Computed values

Crystal	Symmetry	Case	Theory	Result
Cs2Pd	Pnma	-	PBE	volumetric mass density 4.44 g/cm³; formation energy ΔE$_{cp}$ relative to the most competing phases 60 meV/atom; cohesive energy per atom 1.65 eV per atom
Te$_2$Cl	C2/m	-	HSEsol	computed band gap E$_g$ 0.75 eV
CuPN2	I-42d	-	r2SCANh	computed lowest direct bandgap 3.31 eV; volumetric mass density 5.33 g/cm³; formation energy ΔE$_{cp}$ relative to the most competing phases -18 meV/atom
strontium chromium oxide SrCrO$_4$	P6$_2$22	-	PBEsol	isochoric thermal pressure coefficient γ$_V$ at 300 K calculated with PBEsol 1.23 MPa/K
Sr$_2$NiSiO$_5$	P4/mmm	-	r2SCAN	shear modulus G 110 GPa; elastic modulus (E) 273 GPa
copper scandium sulfide Cu$_5$ScS$_4$	P2/m	-	r2SCAN	E$_f$ -0.69 eV per atom
lithium iron nitride Li$_2$FeN$_2$	Ibam	nonmagnetic calculation	r2SCAN	computed band gap E$_g$ 0.00 eV
AgTa2F12	P-1	-	r2SCAN+rVV10	E$_f$ -3.07 eV per atom